cerussite (PbCO3) (Pnma) | HSE06+D3 | net moment: 0.00 μB/atom
Cl1 Cr1 S1 (Pmmn, orthorhombic) | r2SCAN+rVV10 (remark: the magnetic order is undecided) | net moment: 1.00 μB/atom
B1 PbS | rev-vdW-DF2 | net moment: 0.00 μB/atom
zinc aluminum sulfide (ZnAl2S4) (Fd-3m, cubic) | r2SCAN | net moment: 0.00 μB/atom
iron arsenide (FeAs4) (C2/m, monoclinic) | r2SCAN | net moment: 0.00 μB/atom
rock-salt PbTe | LAK | net moment: 0.00 μB/atom
Nb2RuB2 (P4/mnc) | PBEsol | net moment: 0.00 μB/atom
dysprosium indium oxide (DyInO3) (Pnma, orthorhombic) | r2SCAN+rVV10 (remark: 4f moments left out) | net moment: 0.00 μB/atom
zirconium niobium carbide (Zr3NbC) (C2/m, monoclinic) | r2SCAN | net moment: 0.00 μB/atom
hafnium copper nitride (Hf4CuN2) (Cmcm, orthorhombic) | r2SCAN | net moment: 0.00 μB/atom
Bi1 Ge2 Te4 (Cmcm, orthorhombic) | r2SCAN+rVV10 | net moment: 0.00 μB/atom
thallium titanium sulfide (Tl2TiS4) (Pbca, orthorhombic) | r2SCAN | net moment: 0.00 μB/atom
barium gallium germanide (BaGaGe) (P6_3/mmc, hexagonal) | r2SCAN | net moment: 0.00 μB/atom
VFe2AlB4 (Pmmm) | r2SCAN | net moment: 0.00 μB/atom
Pt8Zn (I4/mmm) | r2SCAN | net moment: 0.00 μB/atom
niobium selenide (Nb2Se) (C2/m, monoclinic) | r2SCAN | net moment: 0.00 μB/atom